Calculated properties

non-crystalline In–Ga–Zn oxide with [In]:[Ga]:[Zn] = 3:2:1, O atom (of those within 4 Å) whose 1s level changes most at an O vacancy holding one H (charge +1) by LAK ΔSCF on r2SCAN geometries (remark: not checked against measurements; a learned potential made the glass; some sites include a lasting rearrangement of the glass) -> O 1s ΔBE spread (1σ over 25 sites) 0.56 eV